Calculated properties

Task: estimate the LDA result for Cs2KNaOAt2 in Immm.
Answer: volume per atom 36.2 Å³ per atom

Q: What does HISS give for BaNiO3 in P63mc?
A: The calculated E$_{gap}$ is 3.76 eV.

Q: What does OFR2 give for Lu4Se3O4 in Amm2?
A: The CBM effective mass is 0.13 m_0.

Q: What does optB88-vdW give for rhombohedral Mo$_{2}$N$_{3}$Ta in R32?
A: The N(E) within ~0.2 eV of E$_{F}$ is 0.541 states/eV per atom.

Q: What does rVV10 give for triclinic C$_{2}$MnN$_{2}$S$_{2}$ in P$\bar{1}$?
A: The total magnetic moment per atom is 0.00 Bohr magnetons per atom.

Q: What does PBEsol give for K2HgSiSe4 in I-42m (-2.4% uniaxial strain along [001])?
A: The ε(0) is 10.6.

Task: estimate the optB88-vdW result for Sc6CoNi3Zn2 in I4mm (-0.8% biaxial strain in the (001) plane).
Answer: N(E) within ~0.4 eV of E$_{F}$ 0.727 states/eV per atom

Q: What does HSE06+D3 give for trigonal Al$_{2}$Mg$_{2}$SeTe$_{4}$ in P$\bar{3}$m1 (uniaxial [1$\bar{1}$00] strain of -1%)?
A: The unit-cell parameter a is 4.102 Å, the c lattice constant is 17.31 Å, the density ρ is 4.524 g cm⁻³, the mean NN distance is 2.641 Å, the minimum first-shell distance around Se is 2.810 Å and the maximum distance from Se to its first-shell neighbors is 2.834 Å.

Task: estimate the HSE06 result for Pb4Br4ICl3 in Cm (remark: doubtful: it includes the strain energy of another functional's geometry).
Answer: formation enthalpy -1.06 eV/atom

Q: What does PBEsol give for tetragonal GaGeInTe$_{3}$ in I4mm ((100) in-plane biaxial strain of +2%, no out-of-plane cell relaxation)?
A: The calculated E$_{gap}$ is 0.00 eV.

Task: estimate the MS-PBEl result for cubic La$_{2}$MgSr in Fm$\bar{3}$m.
Answer: formation enthalpy 0.13 eV/atom

Task: estimate the optB88-vdW result for rhombohedral Br$_{2}$HLa in R3m.
Answer: elastic tensor component C$_{44}$ 7.99 GPa and Hill-averaged Poisson ratio 0.247